Calculations on the C49 ZrSi2(001) / 7.3 Cl atoms per nm² / C49 ZrSi2(001) junction (listed from the bottom up, close-packed rows parallel) with DFT-r2SCAN (remark: this method missed its lab check; an idealized interface; the parted faces rebuild; a lower structure may exist) yield a work of separation along the weakest cleavage plane of 0.45 J/m^2.